AlN, pair made of a Ge-on-Al substitution and a Zn-on-Al substitution (Ge$_{Al}$–Zn$_{Al}$), charge -1, spin 1/2, about C1 symmetry, nucleus: Al with 4 N at 1.84 to 1.90 Å, 3.21 Å from the atom with the most spin by r²SCAN on HSE06 geometries (remark: this charge is never the stable one; the isotropic part lacks core polarization) => isotropic ²⁷Al hyperfine coupling a 22.8 MHz, axial ²⁷Al hyperfine coupling b (A∥ = a + 2b) 2.11 MHz
theta-Al$_2$O$_3$, pair made of a F-on-O substitution and an O-site vacancy (F$_{O}$–V$_{O}$), charge 0, spin 1/2, on the O site with 3 Al at a mean 1.83 Å and the O site with 3 Al at a mean 1.79 Å, about C1 symmetry, nucleus: Al with 5 O at 1.88 to 2.04 Å, 2.84 Å from the atom with the most spin by DD-PBE0 on HSE06 geometries (remark: the isotropic part lacks core polarization) => isotropic ²⁷Al hyperfine coupling a 575 MHz, axial ²⁷Al hyperfine coupling b (A∥ = a + 2b) 21.6 MHz